Computed values

Langmuir–Hinshelwood step cyclo[C(C(C)(CH₃))CHCHC(CH₂)CHCH](a) + O(a) → cyclo[C(C(C)(CH₂))CHCHC(CH₂)CHCH](a) + OH(a) over Ru(0001) | r²SCAN+rVV10//rev-vdW-DF2 (remark: not checked against measurements) | reaction energy at infinite separation of the adsorbed species 0.82 eV
loss of one H atom from adsorbed N₂H₄ to the Rh(111) surface, leaving NH₂NH* and H*, at a NH precoverage of 4.0 per nm², surface cell area 1.01 nm² | r²SCAN+rVV10//rev-vdW-DF2 (remark: not checked against measurements; the slab's lower magnetic state isn't used) | reaction energy at infinite separation of the adsorbed species -0.30 eV
non-crystalline SiO₂ with 4.1 surface OH groups per square nanometer, reaction O-H* + Hf(NMe2)4 → O-Hf(NMe2)3* + HNMe2 (Hf(NMe2)4 = tetrakis(dimethylamido)hafnium) at a full inhibitor layer of 2,2,6,6-tetramethyl-3,5-heptanedione (enol) (bound by Hthd + OH* → C11H19O2* + H2O; 1.4 per nm²), 1.45 nm² supercell | r²SCAN+rVV10 (remark: not checked against measurements; one patch of a glass that a learned potential made; the reference layer relaxed to a lower form; the slab has a lower form) | ΔE_rxn (separated reactants → adsorbed products) -0.60 eV | reaction energy from the separated reactants to the separated products -0.61 eV
reaction AlCpI2* → AlI2* + (Cp)* on Al/Rh-terminated RhAl(110) | optB88-vdW//rev-vdW-DF2 (remark: this method puts whole depositions too far uphill; a pose with a barely broken bond is lower) | reaction energy at infinite separation of the adsorbed species 0.02 eV